First-principles data

compound; symmetry; method; shear modulus of elasticity [GPa]; Young's modulus E [GPa]; Poisson's ratio ν; density [g cm⁻³]; incompressibility K [GPa]; AU
ThCuPO; P4/nmm; DFT (r2SCAN); 80.5; 204; 0.27; 9.04; 144; 0.24
ScHfCu2Ge2; P3m1; DFT (r2SCAN); 77.2; 192; 0.24; 8.55; 124; 0.15
Ni5Al6; Immm; DFT (r2SCAN); 83.3; 213; 0.28; 5.50; 158; 0.70
ZrNiGa; P-62m; DFT (r2SCAN); 83.9; 213; 0.27; 7.82; 154; 0.41